Computed values

We ran r²SCAN on Au1 Cs1 F6 Zr1 (space group C2) (using the CsInZrF₆ cell parameters) and found that its wavenumber of the lowest-lying optical phonon at the Brillouin zone centre (negative if imaginary) is -144.1 1/cm and its n_∞ (orientational average) is 1.457.
When Mo1 Ta8 W3 (space group Immm) is calculated with r²SCAN, the wavenumber of the lowest-lying optical phonon at the Brillouin zone centre (negative if imaginary) is 101.7 1/cm.
When As1 Ga5 N2 P2 (space group R3m) is calculated with r²SCAN, the wavenumber of the lowest-lying optical phonon at the Brillouin zone centre (negative if imaginary) is 54.19 1/cm.
When O6 P2 Ra1 (space group P3̄1m) is calculated with PBEsol, the wavenumber of the lowest-lying optical phonon at the Brillouin zone centre (negative if imaginary) is 89.54 1/cm, the orientationally averaged electronic relative permittivity ε_r,∞ is 3.335, the n_∞ (orientational average) is 1.826 and the birefringence (n_e − n_o) is 0.007.
When Ge (space group P43212) (+2.25% shear strain between [110] and [001]) is calculated with PBEsol, the wavenumber of the lowest-lying optical phonon at the Brillouin zone centre (negative if imaginary) is 49.05 1/cm.
We ran PBEsol on Al1 Co1 Ni1 Ti1 (space group F4̄3m) and found that its wavenumber of the lowest-lying optical phonon at the Brillouin zone centre (negative if imaginary) is 156.8 1/cm.
When In1 V2 (space group I4/mmm) (-3% equibiaxial strain in (001), other strain components zero) is calculated with N12, the wavenumber of the lowest-lying optical phonon at the Brillouin zone centre (negative if imaginary) is 168.5 1/cm.
We ran r²SCAN on Ga1 La4 Mg3 (space group R3̄m) and found that its wavenumber of the lowest-lying optical phonon at the Brillouin zone centre (negative if imaginary) is 61.10 1/cm.
When HP1-SiS₂ is calculated with PET-OMAD-S+D3(BJ) (machine-learned potential), the wavenumber of the lowest-lying optical phonon at the Brillouin zone centre (negative if imaginary) is 89.72 1/cm.
We ran r2SCAN+rVV10 on GeBrI (space group C2/m) and found that its wavenumber of the lowest-lying optical phonon at the Brillouin zone centre (negative if imaginary) is 32.71 1/cm.
We ran CHGNet 0.3.0 (machine-learned potential) on Al1 Ga3 N4 (space group I4̄2m) (-1.5% uniaxial deformation along [001]) and found that its wavenumber of the lowest-lying optical phonon at the Brillouin zone centre (negative if imaginary) is 172.1 1/cm.
We ran HISS on Ag1 Cu2 Ir1 (space group P4/mmm) (2.5 GPa) and found that its wavenumber of the lowest-lying optical phonon at the Brillouin zone centre (negative if imaginary) is 85.94 1/cm.
When Ge1 Si1 Sn2 (space group P3m1) is calculated with LDA, the wavenumber of the lowest-lying optical phonon at the Brillouin zone centre (negative if imaginary) is 34.14 1/cm.
When SnPbGe3Si3 (space group Pm) (+1.6% biaxial strain in the (001) plane) is calculated with SevenNet-0 (machine-learned potential), the wavenumber of the lowest-lying optical phonon at the Brillouin zone centre (negative if imaginary) is 42.16 1/cm.
We ran HSE06+D3 on In2 S4 Te1 (space group C2/m) and found that its wavenumber of the lowest-lying optical phonon at the Brillouin zone centre (negative if imaginary) is -107.1 1/cm.
We ran PBEsol on Hf2NbN (space group Cmmm) and found that its wavenumber of the lowest-lying optical phonon at the Brillouin zone centre (negative if imaginary) is 116.9 1/cm.